{"compound": "amorphous In-Ga-Zn-O (In:Ga:Zn = 1:4:1)", "system": "Ga atom (neighbours O at 1.88, 1.89, 2.02 and 2.06 Å; H at 1.66 Å; nearest metal Zn at 3.04 Å; 1.66 Å from the defect) at interstitial H (charge -1; as H on metal; nearest metals Ga at 1.7 Å, Ga at 1.8 Å, Ga at 2.6 Å, Zn at 2.7 Å and In at 3.1 Å)", "method": "HSE06 on r2SCAN geometries", "remark": "such values missed their lab check; a learned potential made the glass; usually not the lowest form at this charge", "quadrupole coupling C_Q of ⁷¹Ga [MHz]": -13.3, "field-gradient asymmetry η": 0.17}
{"compound": "amorphous In-Ga-O with In:Ga = 1:5", "system": "Ga atom (bonded to 4 O at 1.81 to 1.89 Å), defect-free, quenched sample 7", "method": "LAK on r2SCAN geometries", "remark": "such values missed their lab check; a learned potential made the glass", "quadrupole coupling C_Q of ⁷¹Ga [MHz]": 33.4}
{"compound": "amorphous Ga-Zn oxide (Ga:Zn = 5:1)", "system": "Ga atom (neighbours O at 1.83, 1.87, 1.97, 1.99 and 2.03 Å; nearest metal Ga at 2.92 Å; 2.38 Å from the defect) at interstitial H (charge +1; as a hydroxyl; nearest metals Ga at 2.3 Å, Ga at 2.4 Å, Ga at 2.5 Å, Ga at 2.6 Å and Ga at 3.4 Å)", "method": "r2SCAN meta-GGA", "remark": "such values missed their lab check; a learned potential made the glass; includes a lasting rearrangement of the glass", "quadrupole coupling C_Q of ⁷¹Ga [MHz]": -19.4, "field-gradient asymmetry η": 0.74}
{"compound": "amorphous Ga-Zn-O with Ga:Zn = 1:1", "system": "Ga atom (bonded to 4 O; 3.27 Å from the defect) at interstitial H (charge -1; as H on metal; nearest metals Zn at 1.7 Å, Zn at 1.7 Å, Zn at 3.2 Å, Ga at 3.3 Å and Ga at 3.3 Å)", "method": "HSE06 on r2SCAN geometries", "remark": "such values missed their lab check; a learned potential made the glass; usually not the lowest form at this charge", "quadrupole coupling C_Q of ⁷¹Ga [MHz]": 16.7}
{"compound": "amorphous In-Ga oxide (In:Ga = 1:2)", "system": "Ga atom (bonded to 5 O; 3.60 Å from the defect) at an O vacancy (charge +2; the missing O was bonded to 2 In and 1 Ga; nearest metals In at 1.6 Å, Ga at 2.6 Å, In at 2.6 Å, Ga at 3.1 Å and Ga at 3.6 Å)", "method": "r2SCAN meta-GGA", "remark": "such values missed their lab check; a learned potential made the glass; includes a lasting rearrangement of the glass", "quadrupole coupling C_Q of ⁷¹Ga [MHz]": -11.6, "field-gradient asymmetry η": 0.54}
{"compound": "glassy Ga2O3", "system": "Ga atom (bonded to 5 O; 3.25 Å from the defect) at an O vacancy (charge 0; the missing O was bonded to 3 Ga; nearest metals Ga at 1.7 Å, Ga at 1.7 Å, Ga at 2.1 Å, Ga at 3.1 Å and Ga at 3.2 Å)", "method": "HSE06 on r2SCAN geometries", "remark": "such values missed their lab check; a learned potential made the glass", "quadrupole coupling C_Q of ⁷¹Ga [MHz]": 18.5}
{"compound": "amorphous Ga-Zn-O with Ga:Zn = 2:1", "system": "Ga atom (bonded to 4 O; 3.81 Å from the defect) at an O vacancy holding one H (charge +1; as H on metal; the missing O was bonded to 2 Ga and 1 Zn; nearest metals Ga at 1.7 Å, Zn at 1.8 Å, Ga at 3.0 Å, Zn at 3.3 Å and Ga at 3.5 Å)", "method": "r2SCAN meta-GGA", "remark": "such values missed their lab check; a learned potential made the glass", "quadrupole coupling C_Q of ⁷¹Ga [MHz]": -17.2, "field-gradient asymmetry η": 0.24}